At the transition-state theory on rev-vdW-DF2//r²SCAN+rVV10 (no better than guessing on published processes) level, the initial uptake of (ethylcyclopentadienyl)(pyrrolyl)ruthenium with no inhibitor on amorphous Si3N4 with 4.3 NH2/nm² and 4.3 NH/nm² vs amorphous SiO2 with 4.1 OH/nm² (precursor at 10 Pa) (remark: this method missed its lab check on sticking probabilities; first steps on ideal surfaces, not a film's selectivity; one patch of a glass that a learned potential made; the limits are for a further step that takes 1 s or no time; the slab has a lower form; this approach missed its lab check on selectivity; uptake on SiO2 is rough) shows a lower limit of log10 of the uptake rate on Si3N4 over that on SiO2 at 150 °C of -17.1 and a log10 of the Si3N4/SiO2 uptake rate ratio, upper limit, at 150 °C of -10.2.